| Compound | Space group | System | Method | Result |
|---|---|---|---|---|
| Ga3AlO6 | P-1 | interstitial As | the study of a defect (r²SCAN, against HSE06's band edges) | energy of formation of the defect with the Fermi energy at the gap centre, in the growth limit that favours it 4.86 eV; interstitial formation energy at mid-gap (elemental reference) 4.86 eV |
| ordered In0.5Ga1.5O3 | P-1 | oxygen self-interstitial (O_i) | the study of a defect (r²SCAN, against HSE06's band edges) | energy of formation of the defect with the Fermi energy at the gap centre, in the growth limit that favours it 3.28 eV; interstitial formation energy at mid-gap (elemental reference) 2.18 eV |
| Cu6Zn3Sn3Se4S8 | Cm | Ag on Cu's site | the study of a defect (r²SCAN, against HSE06's band edges) | energy of formation of the defect with the Fermi energy at the gap centre, in the growth limit that favours it 0.25 eV |
| monoclinic Cu2SiS3 | Cc | Zn on Si's site | the study of a defect (r²SCAN, against HSE06's band edges) | energy of formation of the defect with the Fermi energy at the gap centre, in the growth limit that favours it 0.83 eV |
| MgZnSn2As4 | I-4 | sodium incorporated on the zinc sublattice (Na_Zn) | the study of a defect (r²SCAN+rVV10, against HSE06's band edges) | energy of formation of the defect with the Fermi energy at the gap centre, in the growth limit that favours it 1.28 eV; mid-gap defect formation energy minimised over sites and allowed chemical potentials 1.28 eV |
| Ir3Si5 | P21/c | manganese incorporated on the iridium sublattice (Mn_Ir) | the study of a defect (r²SCAN, against HSE06's band edges) | energy of formation of the defect with the Fermi energy at the gap centre, in the growth limit that favours it 0.00 eV |
| Bi2MgTe4 | R-3m | Te vacancy | the study of a defect (r²SCAN+rVV10, against HSE06's band edges) | energy of formation of the defect with the Fermi energy at the gap centre, in the growth limit that favours it 1.47 eV |
| monoclinic germanium phosphide | - | aluminum interstitial (Al_i) | the study of a defect (r²SCAN+rVV10, against HSE06's band edges) | energy of formation of the defect with the Fermi energy at the gap centre, in the growth limit that favours it 2.58 eV; interstitial formation energy at mid-gap (elemental reference) 1.16 eV |